First-principles data

Cs2BaZn2S4 (C2/m) by HSE → ΔHf -1.35 eV/atom